compound; system; functional; remark; result
a Ge dangling bond (backed by two Si and one Ge) with added NH2 near the interface of SiO2 on relaxed Si0.25Ge0.75(001); 1.4 Å into the Si0.25Ge0.75 from interface 1; HISS; "one site in one model; the site was built around H, so may be tight; a lower structure may be missing; the passivant also bonds to other atoms; its depth differs with its charge; not checked against measurements"; "binding energy of NH2 at the defect relative to a free NH2 radical (positive if bound), same charge 0 before and after 2.75 eV; binding energy of NH2 (positive for bound) referenced to the free NH2 radical, EF at the valence-band maximum of Si0.25Ge0.75 2.70 eV; binding energy (positive if bound) relative to a free NH2 radical, Fermi level at mid-gap of Si0.25Ge0.75 2.75 eV; binding energy relative to the gas-phase NH2 radical (positive when bound), Fermi energy at the CBM of Si0.25Ge0.75 2.42 eV"
Ga dangling bond (backed by three N) with added NH2 near the interface of Al2SiO5 on GaN(0001); interface 1 (Al2SiO5 on Ga-polar GaN(0001)), 0.8 Å into the GaN; HISS; "one site in one model; the site was built around H, so may be tight; a lower structure may be missing; the passivant also bonds to other atoms; its depth differs with its charge; not checked against measurements"; "binding energy of NH2 at the defect relative to a free NH2 radical (positive if bound), same charge 0 before and after 2.86 eV; binding energy (positive if bound) relative to a free NH2 radical, Fermi level at mid-gap of GaN 1.48 eV; binding energy relative to the gas-phase NH2 radical (positive when bound), Fermi energy at the CBM of GaN 2.86 eV"